Calculated properties

beta-Ga2O3, carbon–chlorine defect pair (C_O–Cl_O), defect charge +1, O site with CN = 3, host d(O–Ga) = 1.84–1.94 Å
functional: DFT (r2SCAN)
Bader effective charge of an individual O atom at a distance of 3.7 Å from the defect center: -1.31 e
Bader effective charge of an individual O atom at a distance of 3.9 Å from the defect center: -1.30 e
Bader effective charge of an individual O atom at a distance of 4.0 Å from the defect center: -1.29 e
Bader effective charge of an individual Ga atom at a distance of 4.1 Å from the defect center: 1.90 e
mean Bader charge on 2 O atoms at 4.5 Å from the defect centre: -1.29 e
Bader effective charge of an individual Ga atom at a distance of 4.7 Å from the defect center: 1.98 e

gas-phase fragmentation [CoOBr]⁺ (rearranged structure) → O⁺ + CoBr
functional: ωB97M-V//ωB97X-D3(BJ)
remark: not checked against measurements; unsure, as CCSD(T) disagrees
energy of dissociation at 0 K: 7.62 eV